DFT results

When a shorted capacitor of polar (Pca21) Hf0.5Zr0.5O2 (001) between O-ended RuO2(100) electrodes (8 cation planes thick, ordered alloy, rutile RuO2 strained to fit the film, abrupt single-domain model, polarization counted from cubic fluorite, with 1/2 O added and 1/2 H added for each outermost cation at its top interface, polarized away from the top interface) is calculated with r²SCAN+rVV10 (remark: not checked against measurements; sensitive to spin; the film became distorted at an interface), the out-of-plane electric field in the film (negative if it opposes the polarization) is -9.4 MV/cm. When WOF4 + Al(C2H5)3 → WO(C2H5)F3 + Al(C2H5)2F (gas-phase ligand exchange) is calculated with transition-state theory with Eckart tunneling on ωB97M-V//ωB97X-D3(BJ) (remark: not checked against measurements; overstated, as the saddle lies below the reactants), the log10 of the rate constant in cm³ molecule⁻¹ s⁻¹ (100 °C, high-pressure limit) is -10.8, the log10 of the rate constant in cm³ molecule⁻¹ s⁻¹ (200 °C, high-pressure limit) is -11.7, the log10 of the rate constant in cm³ molecule⁻¹ s⁻¹ (300 °C, high-pressure limit) is -12.3 and the log10 of the rate constant in cm³ molecule⁻¹ s⁻¹ (400 °C, high-pressure limit) is -12.7. We ran r²SCAN+rVV10 on an unsupported (101) nanosheet comprising 8 cationic layers of orthorhombic Pca21-Hf0.5Zr0.5O2 (P along c, Hf and Zr ordered on alternate planes, F substituted for 1 O per 37 Å² on each face, 2 F per O removed) (remark: not checked against measurements; includes the effect of the field from its faces' net charge; it may have no barrier to the lower form; only metastable) and found that its energy above the lowest structure found for this film is 50 meV per cation. We ran DFT-r2SCAN on the Co impurity in a Σ3 [1-10](112) symmetric tilt boundary of FCC Cu (1.6 at/nm² of solute) (remark: this method missed its lab check; the solute's site lies off the boundary plane) and found that its segregation energy from its most stable site in bulk Cu (negative if bound) (most stable site) is 0.01 eV. We ran PBEsol ΔSCF on HSE06 geometries on an O atom (bonded to 2 Si at 1.63 to 1.64 Å with an angle of 150°; 0.0 Å from the defect's centre; 4.2 Å into the amorphous SiO2 from the interface) at an O dangling bond (backed by one Si) (charge 0; spin moment 1 μB; 4.2 Å into the amorphous SiO2 from the interface) in a stack of SiO2-covered Si(111) (remark: atoms' shifts narrowly missed their lab check; one small model of the interface; the mean of any spin-split line; atoms move off their sites; the defect has rebonded away from its first site) and found that its core-level O 1s binding-energy shift (relative to the mean line inside the amorphous SiO2 without the defect) is -0.14 eV. We ran ωB97M-V/SMD//B3LYP-D4 on H3PO4-mediated Si–N bond cleavage in the Si(NH2)2(OH)-NHSiH3 cluster model of SiN_x in water (plus 2 explicit H2O, etchant conc. 1 M, proceeding associatively) (remark: this method missed its lab check; probably overstates the barrier, as another protonated group would leave first; another path, with a much lower barrier, may be taken instead; ωB97M-V's Si-N barriers are far below those from measured etch rates) and found that its Gibbs energy barrier at 25 °C (largest rise from the reactants or any minimum reached first) is 46.0 kJ/mol and its log10 of the Eyring rate per bond in s⁻¹ (25 °C, 1 mol/L of etchant) is 4.7. When the intermediate in the aqueous cleavage of the Si-O bond of Si(CH3)2-O in the ring Si(CH3)2O(SiH2O)3 (a cluster model of a low-k organosilicate) by HF2⁻ (3 further explicit waters, etchant at 1 mol/L, associative path; at this point: adduct) is calculated with ωB97M-V/SMD//B3LYP-D4, the Si-O Wiberg bond order (bond to the leaving group) is 0.54, the intrinsic atomic orbital charge on the central Si is 1.68 e, the intrinsic atomic orbital charge on the leaving O is -1.03 e and the Si-F Wiberg bond order (new bond) is 0.30. We ran DFT-PBEsol on the band of the bend of OH bonded to Si (mixed with the bend of CH bonded to two C and Hf; Si-O stretch of OH bonded to Si; the lower in wavenumber of 2 such; one mode per cell) at the reacting site before the step O-Hf(C5H5)2Cl* + H2O → O-Hf(C5H5)2(OH)* + HCl (earlier: HfCp2Cl2 binds at O-H and loses Cl as HCl) on hydroxylated α-cristobalite SiO2(101) (single silanols, 4.9 OH/nm²) (cell area 1.6 nm²) (remark: such values missed their lab check in r2SCAN+rVV10) and found that its harmonic wavenumber is 866 cm-1.